Simulation summary

DFT (r2SCAN) run on HfZr2C3 [C2/m] finished: Fermi-level DOS projected onto Hf 5d orbitals (per eV per Hf atom) = 0.070, Fermi-level DOS projected onto Zr 4d orbitals (per eV per Zr atom) = 0.083, Fermi-level DOS projected onto C 2p orbitals (per eV per C atom) = 0.16